First-principles data

r2SCAN meta-GGA predicts that Sc₄PSeS₂ [P2/m, monoclinic] has a V/N of 18.7 Å³/atom.

r2SCAN meta-GGA gives Mg₂OS [I4̄2d, tetragonal] a V/N of 16.3 Å³/atom.

r2SCAN+rVV10 gives TiSnPtSe₆ [P312, trigonal] (P = 4 GPa) a V/N of 21.9 Å³/atom.

HSE06 hybrid DFT predicts that Ca₂ZrPt₇P₃ [I4̄m2, tetragonal] has a V/N of 17.2 Å³/atom.

PET-OMat-S (machine-learned potential) gives CrAu₅ [C2/m, monoclinic] (uniaxial [001] strain of +1%) a V/N of 17.5 Å³/atom.

MACE-MPA-0 (machine-learned potential) predicts that Ir2NiCuAl2 [P4mm] (-2.4% uniaxial strain along [110]) has a V/N of 12.8 Å³/atom.

r2SCAN meta-GGA gives Cd₂SnS₂Te [P3̄m1, trigonal] a V/N of 24.3 Å³/atom.

GGA-PBEsol gives PbCdS₂ [P3m1, trigonal] a V/N of 28.9 Å³/atom.

MACE-MPA-0 (machine-learned potential) predicts that MgZn₄Se₂Te₃ [R3m, rhombohedral] (uniaxial [112̄0] strain of +2%) has a V/N of 28.5 Å³/atom.

GGA-PBEsol predicts that CsRb₂ReO₄ [I4̄, tetragonal] has a V/N of 21.7 Å³/atom.

r2SCAN meta-GGA gives Sr₂N₂S [C2/c, monoclinic] a V/N of 20.5 Å³/atom.

rev-vdW-DF2 gives GeAs₂Te₄ [R3̄m, rhombohedral] (+0.5% equibiaxial strain in (0001)) a V/N of 27.9 Å³/atom.